Within r²SCAN, CaNi$_{2}$Ge [P6$_{3}$/mmc, No. 194] is found to have a magnitude of the Ni quadrupole coupling constant of 13.0 MHz, a position of the highest-frequency peak in the nickel NQR spectrum of 6.48 MHz, a germanium electric field gradient (V$_{zz}$) of 14.2 ×10²¹ V/m², an asymmetry parameter η of the Ge EFG tensor of 0.00, a magnitude of the Ge quadrupole coupling constant of 67.1 MHz and a position of the highest-frequency peak in the germanium NQR spectrum of 11.2 MHz.
BaLa$_{3}$Te$_{4}$ [Cmmm, No. 65] was studied in r2SCAN+rVV10, where its reflectivity for light of wavelength 450 nm equals 17 %, its reflectivity for light of wavelength 550 nm equals 9 %, its reflectivity for light of wavelength 633 nm equals 20 % and its reflectivity for light of wavelength 650 nm equals 22 %.